Simulation summary

Formula & Functional & Interface energy [J/m²] \\
\hline
YPt3/SiGe(110) contact & r2SCAN & -0.46 \\